DFT results

Q: What does r2SCAN+rVV10 give for SiH2(NHtBu)2 adsorbed on β-Si3N4(0001) with 6.0 F and 6.0 NH per nm² (molecular adsorption, coverage 0.67 nm⁻²)?
A: The net Bader charge on the adsorbate is 0.07 e and the vacuum level shift on adsorption is -0.33 eV.

Q: What does rev-vdW-DF2 give for the Mo(C2H4)Br3 adsorbate on Mo(110) (remark: some starts fell apart, so it may be short-lived)?
A: The net Bader charge on the adsorbate is -1.86 e, the work function change on adsorption (one adsorbate per 1.12 nm²) is -0.71 eV and the highest harmonic wavenumber of the adsorbate is 2968 cm-1.

Q: What does r2SCAN+rVV10 give for SiH(NMe2)3 adsorbed on bare Cu2O(111) (molecular adsorption, coverage 0.81 nm⁻²) (remark: at best metastable, as a reacted form is lower in r2SCAN+rVV10)?
A: The net Bader charge on the adsorbate is 0.13 e and the vacuum level shift on adsorption is -1.39 eV.

Task: estimate the r2SCAN+rVV10 result for BF3 adsorbate on the (0001) surface of α-quartz SiO2 with a geminal silanol coverage of 9.7 per nm² (molecular adsorption, coverage 0.70 nm⁻²).
Answer: net Bader charge on the adsorbate -0.06 e and vacuum level shift on adsorption 0.54 eV

Task: estimate the rev-vdW-DF2 result for CH2C on the Si-terminated (110) surface of Mo3Si.
Answer: net Bader charge on the adsorbate -1.24 e, work function change on adsorption (one adsorbate per 1.35 nm²) -0.05 eV and highest harmonic wavenumber of the adsorbate 3057 cm-1

Task: estimate the r2SCAN+rVV10 result for Sn(OMe)4 adsorbed on hydroxylated α-Al2O3(0001), with 15.3 bridging OH per nm² (molecular adsorption, coverage 0.73 nm⁻²).
Answer: net Bader charge on the adsorbate -0.08 e and vacuum level shift on adsorption 0.20 eV

Task: estimate the rev-vdW-DF2 result for MoBr2 bound to the silicon-terminated (10-11) face of hexagonal-phase MoSi2 (remark: some starts fell apart, so it may be short-lived).
Answer: net Bader charge on the adsorbate -0.61 e, work function change on adsorption (one adsorbate per 1.07 nm²) 0.18 eV and highest harmonic wavenumber of the adsorbate 289 cm-1

Task: estimate the rev-vdW-DF2 result for SiI2OCH(CH3)2 adsorbed on Si-terminated C49-TiSi2(021) (axes a < c < b).
Answer: net Bader charge on the adsorbate -0.24 e, work function change on adsorption (one adsorbate per 1.36 nm²) -0.36 eV and highest harmonic wavenumber of the adsorbate 3026 cm-1

Q: What does rev-vdW-DF2 give for CH3CH(CH3)O adsorbed on Cu(111)?
A: The net Bader charge on the adsorbate is -0.55 e, the work function change on adsorption (one adsorbate per 0.9 nm²) is -0.67 eV and the highest harmonic wavenumber of the adsorbate is 3011 cm-1.

Q: What does r2SCAN+rVV10 give for H2S adsorbed on Si(100)-(2×1), with one H on each dimer atom (coverage 0.85 per nm², intact)?
A: The net Bader charge on the adsorbate is 0.00 e and the vacuum level shift on adsorption is -0.06 eV.

Task: estimate the rev-vdW-DF2 result for SiBr2I on the Si-terminated (110) surface of Mo5Si3.
Answer: net Bader charge on the adsorbate -0.62 e, work function change on adsorption (one adsorbate per 1.01 nm²) -0.13 eV and highest harmonic wavenumber of the adsorbate 276 cm-1

Task: estimate the rev-vdW-DF2 result for Al(C2H5)Cp adsorbed on Al/Rh-terminated RhAl(110).
Answer: net Bader charge on the adsorbate 0.23 e, work function change on adsorption (one adsorbate per 1.01 nm²) -0.82 eV and highest harmonic wavenumber of the adsorbate 3091 cm-1